Compound, Space group, System, Theory, Remark, Defect formation energy [eV]
Ni₂UP₂, I4/mmm, "neutral missing P atom (v_P), 25-atom supercell, elemental reference states", LDA, -, 2.64
GaInF₆, P3̄1c, "neutral Ga on the In site (Ga_In), 48-atom supercell, elemental reference states", HSE06, doubtful: it includes the strain energy of another functional's geometry, -0.34
TaSi2C3, I-4m2, "neutral Si vacancy, 30-atom cell, from the pure elements", MS-PBEl, doubtful: it includes the strain energy of another functional's geometry, 3.22
Rh₇Cr, Fm3̄m, "neutral missing Cr atom (v_Cr), 32-atom simulation cell, Rh-rich chemical potentials", r²SCAN, doubtful, 1.27
IrNb₂Si₂, C2/m, "neutral interstitial H (Hᵢ), 30-atom supercell, elemental reference states", r2SCAN+SOC, -, 0.14
Au₂Pt₃, P3̄m1, "neutral missing Pt atom (v_Pt) (next to 6 Au and 6 Pt), 35-atom simulation cell, Au-rich chemical potentials", OFR2, doubtful: it includes the strain energy of another functional's geometry, 1.30
Pt₉NbZr₂, P4/mmm, "neutral missing Pt atom (v_Pt) (site 3 of 4), 24-atom supercell, elemental reference states", HSE06, doubtful: it includes the strain energy of another functional's geometry, 2.45
ZnCuF₅, C2/c, "neutral missing F atom (v_F) (site 3 of 3), 28-atom supercell, elemental reference states", WC, not the ground state; doubtful: it includes the strain energy of another functional's geometry, 1.22
BiIn₂Ag₉, P4/mmm, "neutral missing In atom (v_In), 24-atom supercell, elemental reference states", r2SCAN+SOC, doubtful: it includes the strain energy of another functional's geometry, 1.00
SnGeSeTe, P3m1, "neutral Te vacancy (site 1 of 3), 48-atom cell, from the pure elements", HSE06, doubtful: it includes the strain energy of another functional's geometry, 2.26
ZnBeS₂, I4̄2d, "neutral missing Zn atom (v_Zn), 32-atom supercell, elemental reference states", MACE-MPA-0 (machine-learned potential), -, 3.34
Pb₈S₅Se₃, Pmm2, "neutral interstitial H (Hᵢ), 32-atom supercell, elemental reference states", PBEsol, -, 1.02
PtSn₂TiS₈, P2/m, "neutral missing S atom (v_S) (next to 2 Sn and 1 Ti), 24-atom supercell, elemental reference states", r²SCAN, doubtful: it includes the strain energy of another functional's geometry, 1.51
I, Cmcm, "neutral native I interstitial (Iᵢ), 32-atom supercell, elemental reference states", LDA, doubtful: it includes the strain energy of another functional's geometry, 0.78
NiCs₂Cl₅, I4mm, "neutral missing Cl atom (v_Cl) (site 2 of 2), 32-atom supercell, elemental reference states", N12, doubtful: it includes the strain energy of another functional's geometry, 0.63
Fr₄ClBr₃, Pm3̄m, "neutral native Br interstitial (Brᵢ), 32-atom supercell, elemental reference states", r2SCAN+D3(BJ)-ATM, doubtful: it includes the strain energy of another functional's geometry, 1.01
Cu2HgSiSe4, I-42m, "neutral Hg interstitial, 32-atom cell, from the pure elements", r2SCAN+rVV10, doubtful: it includes the strain energy of another functional's geometry, 2.63
Hf4ZrSe8Te2, P3m1, "neutral Te-on-Se antisite (site 3 of 8), 45-atom cell, from the pure elements", r2SCAN+D3(BJ)-ATM, -, 0.85
Ga₂AgLiSe₄, I4̄, "neutral missing Ga atom (v_Ga) (site 2 of 2), 32-atom supercell, elemental reference states", PBEsol, -, 3.96
AlCu₇Y₂, P4̄m2, "neutral Cu on the Al site (Cu_Al), 40-atom supercell, elemental reference states", r²SCAN, -, 0.89
ReYbBa₂O₆, Fm3̄m, "neutral missing Yb atom (v_Yb), 40-atom supercell, elemental reference states", mBEEF, doubtful: it includes the strain energy of another functional's geometry, 5.06
Sn₃In₄Au₄Sb, P1, "neutral missing Au atom (v_Au) (next to 5 In and 3 Sn), 36-atom supercell, elemental reference states", SevenNet-0 (machine-learned potential), -, 0.91
Cu₂RuBa₃O₉, P3̄m1, "neutral missing Ba atom (v_Ba) (site 1 of 2), 30-atom supercell, elemental reference states", MACE-MPA-0 (machine-learned potential), -, 7.81
La2Ir3PdAl4, P-4m2, "neutral Al interstitial, 40-atom cell, from the pure elements", LDA, doubtful: it includes the strain energy of another functional's geometry, 1.65